Calculated properties

HSE06-D3(BJ)//r2SCAN+rVV10 predicts that the reaction GaCl3(g) → GaCl2* + Cl* (dissociative adsorption; GaCl2 goes to the P atom and Cl to the In atom) at two bonded surface atoms (bare In and bare P) on adsorbate-free InP(110) (1.47 nm² slab cell) (remark: not checked against measurements) has an E_ads of the unreacted molecule (negative = bound) of -2.71 eV and an energy of reaction, from isolated reactants to product of -2.13 eV.
HSE06 on r2SCAN geometries gives an O atom (bonded to 3 In and 1 Zn; 3.45 Å from the defect) at an O vacancy (charge +2; the missing O was bonded to 2 In and 2 Zn; nearest metals In at 2.2 Å, Zn at 2.3 Å, Zn at 2.5 Å, In at 2.7 Å and Zn at 2.9 Å) in amorphous In-Zn-O with In:Zn = 1:1 (remark: such values missed their lab check; a learned potential made the glass; includes a lasting rearrangement of the glass) a C_Q (e²qQ/h) of ¹⁷O of -1.06 MHz.